First-principles data

protactinium niobium sulfide Pa3NbS4 (R-3m, #166) | r2SCAN meta-GGA (remark: the magnetic order is undecided) | net magnetic moment: 0.19 μB per atom
thorium uranium oxide ThU2O6 (Immm, #71) | r2SCAN meta-GGA | net magnetic moment: 0.00 μB per atom